DFT results

amorphous HfO₂ surface with an F coverage of 6.7 nm⁻², reaction Hf(NMe2)2* + F* + Ga(NMe2)3(g) → Hf(NMe2)3* + GaF(NMe2)2(g) at a top Hf atom (originally bonded to 5 F and 1 O), 1.19 nm² cell
functional: r²SCAN+rVV10
remark: not checked against measurements; one patch of a glass that a learned potential made; the surface is metastable, as it has a lower form
energy change on ligand uptake: 0.63 eV

B(OMe)3 adsorbed on α-cristobalite SiO2(101) with 4.9 single silanols per nm², coverage 0.61 per nm², intact
functional: r²SCAN+rVV10
sum of the net atomic Bader charges over the adsorbate: 0.05 e
adsorption-induced vacuum level shift: -0.55 eV

amorphous InGaZnO₄ generated with a cooling rate of 270 K/ps, In atom (bonded to 6 O; 3.89 Å from the defect) at interstitial H (charge -1; as H on metal; nearest metals Zn at 1.7 Å, In at 1.8 Å, Ga at 2.5 Å, Zn at 3.3 Å and Zn at 3.3 Å)
functional: r2SCAN meta-GGA
remark: not checked against measurements; a learned potential made the glass; usually not the lowest form at this charge; without the cell's charged background, about 0.2 eV higher per unit of positive charge; with the core hole its sign may differ
initial-state In 1s core-level binding energy shift relative to the In average in the defect-free film: -0.02 eV
initial-state In 1s core-level binding energy shift relative to the same atom in the defect-free structure: 0.00 eV

amorphous In-Zn oxide (In:Zn = 1:3), Zn atom (bonded to 5 O at 1.92 to 2.33 Å), defect-free, quenched sample 3
functional: HSE06 on r²SCAN geometries
remark: such values missed their lab check; a learned potential made the glass
⁶⁷Zn NQCC (C_Q): 19.7 MHz

adsorbate-free Si(001)-(2×1), neutral C atom on Si's site, 2.36 nm² cell
functional: rev-vdW-DF2//r²SCAN+rVV10
remark: r2SCAN+rVV10 missed its lab check
E_seg, 9th → 6th layer (negative if favorable): -0.05 eV

amorphous oxide of In and Zn in the atomic ratio 1:2, Zn atom (neighbours O at 1.90, 1.92 and 1.96 Å; nearest metal In at 2.86 Å; 3.41 Å from the defect) at an O vacancy holding one H (charge 0; as H on metal; the missing O was bonded to 4 Zn; nearest metals Zn at 1.7 Å, Zn at 1.8 Å, Zn at 2.3 Å, Zn at 3.2 Å and Zn at 3.4 Å)
functional: LAK on r²SCAN geometries
remark: not checked against measurements; a learned potential made the glass; the isotropic part lacks core polarization; this form is never the stable one in HSE06
A_iso(⁶⁷Zn): -28.0 MHz
principal value of A(⁶⁷Zn) with the smallest magnitude: -25.7 MHz
⁶⁷Zn hyperfine principal value (intermediate in magnitude): -26.2 MHz
zinc-67 principal hyperfine parameter A of largest magnitude: -32.1 MHz

monolayer of NbOBr₂ isostructural with NbOI₂, at +4% strain along the metal-oxygen chain axis with the other axis held, in a form with no polar shift, on the polar form's lattice
functional: HSE06 on r²SCAN+rVV10 geometries
remark: not checked against measurements
energy relative to the polar phase: 481.74 meV per 8-atom cell

gaseous ZnC7H15NO, the monomer of Zn3(C6H12NO)3(Me)3 (C6H12NO has SMILES CC([O-])=NC(C)(C)C), from the crystal with space group P-1, 2 formula units per primitive cell
functional: rev-vdW-DF2
permanent electric dipole moment (μ): 3.27 D

reaction Mo(Cp)* + H* → Mo* + CpH* on Mo(321)
functional: RPBE//rev-vdW-DF2
remark: this method puts whole depositions too far uphill
ΔE_rxn (species adsorbed separately): 0.46 eV

pristine Ru(0001), reaction MoO2Cl2 → MoO2Cl* + Cl* at a full inhibitor layer of bis(dimethylamino)dimethylsilane (bound by SiMe2(NMe2)2 → SiC6H17N2* + ½ H2; 1.9 per nm²), less one molecule per cell,, 1.57 nm² cell, gas at 10 Pa
functional: transition-state theory on rev-vdW-DF2//r²SCAN+rVV10
remark: not checked against measurements; an upper limit; with estimated vibrations
log10(net TOF / s⁻¹) at 250 °C, without competing reactions: 4.2
log10(net TOF / s⁻¹) at 400 °C, without competing reactions: 4.2
log10(net TOF / s⁻¹) at 550 °C, without competing reactions: 4.1

the gas-phase dissociation CCl2I → CClI + Cl
functional: CCSD(T)//ωB97X-D3(BJ)
remark: not checked against measurements
bond cleavage energy at 0 K: 2.90 eV

gaseous Ge(CH2SiMe3)Cl3, name: trichloro(trimethylsilylmethyl)germane
functional: ωB97X-D3(BJ)
Hirshfeld charge q(Ge): 0.43 e
Hirshfeld charge on the trimethylsilylmethyl ligand: -0.01 e
Hirshfeld partial charge on each chlorine atom: -0.14 e

sinoite (Si₂ON₂), arsenic substituting for nitrogen (As_N)
functional: r²SCAN with HSE06 band edges
remark: an unsure finite-size correction; the host's gap may be too narrow
(+/2+) charge transition level above the VBM: 0.47 eV
(+/2+) charge transition level below the CBM: 6.15 eV

Nb [Im3̄m], diffusion of the Al_Nb-Va_Nb complex, path: the lowest for long-range travel
functional: RPBE
remark: a rival form or path lies close; an unconfirmed saddle; the same calculation in PBEsol missed its lab check
lowest principal value of the elastic dipole difference, saddle point minus orientation-averaged ground state (positive = expansive): -1.6 eV
middle eigenvalue of ΔP = P_saddle − ⟨P_ground state⟩, with ⟨ ⟩ the average over orientations (positive for lattice expansion): 3.5 eV
ΔP_max, largest principal elastic dipole of the transition state after subtracting the orientation-averaged ground-state dipole (positive for dilatation of the crystal): 3.5 eV

Pd₂Si [P6̄2m], randomly distributed Pd_Si substitutional defects, 12.2 per 100 lattice sites, or 37% of the Si sites
functional: DFT (PBEsol)
remark: the lattice partly rebuilt itself on relaxing; a cell changed shape, which a film might not allow
Fermi-level DOS per atom: 0.48 states/(eV atom)

Si dangling bond (backed by three O) with added Cl near the interface of nitrided SiO2 on Si(001), 5.9 Å into the amorphous SiO2 from interface 1
functional: HSE06 hybrid DFT
remark: one site in one model; the site was built around H, so may be tight; a lower structure may be missing; not checked against measurements
reaction energy ΔE for passivation with a reservoir of Cl₂ molecules (Fermi level in the middle of the silicon band gap, negative when exothermic): -2.37 eV
energy change on passivation by HCl, giving off 1/2 H₂, with the Fermi level at the centre of the silicon band gap (negative if energy is released): -1.39 eV